DFT results

We ran rVV10 on P on the Se site (site 6 of 9) in Ti₂Sn₃SSe₉ (No. 1) (1/18 substitution) and found that its density of states within about 0.4 eV of the Fermi level is 0.468 states/eV per atom.
When Cs2SrZn2Se4 (C2/m) is calculated with HSE, the volume is 31.8 Å³ per atom.
We ran r²SCAN on the neutral In vacancy (12-fold site) in CaIr₂In₇ (No. 139) (pure-element reservoirs, 30-atom supercell) and found that its formation energy is 1.16 eV.
We ran r2SCAN+SOC on TlAuSe (No. 12) and found that its density of states within about 0.4 eV of the Fermi level is 0.107 states/eV per atom.
We ran LDA on the (100) surface of FePdP (P4/nmm) (9.0 Å film) and found that its net magnetic moment is 0.46 μB per atom.
We ran AM05 on Sr₂LaLuF₁₀ (No. 5) and found that its computed band gap is 6.61 eV.
When SnGeSSe (Pm) is calculated with rev-vdW-DF2, the computed widest gap near the Fermi level is 0.239 eV and the computed gap between filled and empty levels is 0.239 eV.
When the neutral Zr vacancy in ZrV₄W (No. 216) (supercell size: 24 atoms) is calculated with r²SCAN, the mean outward shift of the defect site's first shell of neighbours is -0.018 Å and the largest shift of a host atom is 0.128 Å.
We ran GGA-PBEsol on vanadium on the Nb site in Cr3Si-type Nb₃Si (1/24 substitution) and found that its density of states within about 0.4 eV of the Fermi level is 1.077 states/eV per atom.
We ran optB88-vdW on LiAgAl₂S₄ (No. 82) and found that its mean electron effective mass is 0.27 electron masses.
When Mg₃SSe₂ (No. 9) is calculated with MACE-MPA-0 (machine-learned potential), the formation energy is -1.31 eV per atom.
When In on the Bi site (next to 8 Bi and 4 Ca) in CaLaBi₆ (No. 123) (1/24 substitution) is calculated with GGA-PBEsol, the density of states within about 0.4 eV of the Fermi level is 0.561 states/eV per atom.
When CuInTeS (No. 9) is calculated with GGA-PBEsol, the volume is 24.7 Å³ per atom.
When the (101̄0) surface of Sr₆RhGa₂ (No. 189) (22.9 Å thick) is calculated with HSE, the computed band gap is 0.00 eV.
We ran HSE on SmCoSi₃ (No. 42) and found that its density of states within about 0.4 eV of the Fermi level is 0.346 states/eV per atom and its largest spin moment on one atom is 5.268 μB.
We ran GGA-PBEsol on MoFeIr₆ (No. 123) (remark: not the ground state) and found that its density of states within about 0.4 eV of the Fermi level is 0.873 states/eV per atom, its spin polarisation near the Fermi level is 0.73 % and its largest spin moment on one atom is 2.790 μB.
When Al on the Sn site in RhSn₂ (No. 225) (1/16 substitution) is calculated with OFR2 (remark: doubtful: it includes the strain energy of another functional's geometry), the substitution energy is -0.23 eV.
When Mn on the Ni site in CoNi₂Sn₄ (No. 166) (1/8 substitution) is calculated with SOGGA, the density of states within about 0.4 eV of the Fermi level is 0.606 states/eV per atom, the spin polarisation near the Fermi level is -3.22 % and the largest spin moment on one atom is 2.546 μB.
When ZrSnPt2S8 (P3m1) is calculated with rev-vdW-DF2, the computed gap between filled and empty levels is 0.048 eV.
When Zr on the Ta site in MgTaNi₂ (No. 123) (1/8 substitution) is calculated with HSE (remark: doubtful: it includes the strain energy of another functional's geometry), the substitution energy is -0.36 eV.
We ran MS-B86bl on the neutral B vacancy (3-fold site) in TiCo₂B₄ (No. 71) (supercell size: 35 atoms) and found that its density of states within about 0.4 eV of the Fermi level is 0.491 states/eV per atom.
We ran PBEsol+D3(BJ) on the (101̄0) surface of Sr₂MgS₃ (No. 164) (14.0 Å thick) (remark: doubtful: it includes the strain energy of another functional's geometry) and found that its surface energy is 1.20 J/m².
We ran r²SCAN on the (110) surface of CaLa₄Zn₅ (No. 123) (7.8 Å thick) and found that its mean distance to the nearest neighbour is 3.135 Å, its distance between the film's outermost nuclei is 5.216 Å and its shortest distance between two atoms is 3.059 Å.
We ran rVV10 on VSnPtS6 (Cm) and found that its lattice constant a is 12.63 Å, its lattice constant b is 3.575 Å and its lattice constant c is 8.282 Å.